Simulation summary

pristine Mo(110), bis(cyclopentadienyl)cobalt adsorbed, 1.12 nm² cell by r²SCAN+rVV10 (remark: crowded by its periodic images; the adsorbed molecule has a nearly broken bond) => shortest distance from the molecule's Co to the surface's Mo 2.34 Å, shortest distance from the molecule's C to the surface's Mo 2.15 Å, elongation of the molecule's most stretched Co-C bond on adsorption 67 %, net Bader charge of the adsorbed molecule -2.08 e